With DFT-r2SCAN, we obtain for tetragonal La2Ru3PtGe4 [P-4m2] a mean Bader charge (La) of 1.59 e, a mean Bader charge (Ru) of -0.54 e, a mean Bader charge (Pt) of -1.02 e and a mean Bader charge (Ge) of -0.13 e.

Calculations on cubic LiVOsSi [F-43m] with DFT-r2SCAN yield a distance to the next valence band of 0.00 eV.